polar Pca2₁ phase of Hf₀.₅Zr₀.₅O₂ with 6.25 cat.% Si, clamped to the polar phase's (001) plane at +2% biaxial strain, in its own lowest orientation, one quasi-random Hf15Zr15Si2O64 cell by HSE06 on r²SCAN+rVV10 geometries (remark: not checked against measurements) → energy relative to the monoclinic film 66.6 meV per formula unit
Si-doped antipolar orthorhombic Pbca ZrO₂ with 6.25% of the cation sites occupied by Si, clamped to the polar phase's (001) plane at +2% biaxial strain, in its own lowest orientation, one quasi-random Zr30Si2O64 cell by PBEsol (remark: not checked against measurements) → energy relative to the monoclinic film 105.4 meV per formula unit
Hf₀.₅Zr₀.₅O₂ (polar orthorhombic Pca2₁) doped with Ga on 6.25% of the cation sublattice and charge-balanced by vacancies on 1.56% of O sites, clamped to the polar phase's (111) plane at +3% biaxial strain, in its own lowest orientation, one quasi-random Hf15Zr15Ga2O63 cell by r2SCAN (remark: not checked against measurements; the best-oriented polar phase is strongly distorted) → energy relative to the monoclinic film 46.4 meV per formula unit
t-ZrO₂:Al (P42/nmc) with 6.25% Al on the cation sublattice and 1.56% charge-compensating V_O on the O sublattice, clamped to the polar phase's (111) plane at +3% biaxial strain, in its own lowest orientation, one quasi-random Zr30Al2O63 cell by PBEsol (remark: the same calculation in r2SCAN+rVV10 missed its lab check; the tetragonal cell is distorted, and is tetragonal only on average) → energy relative to the monoclinic film 15.0 meV per formula unit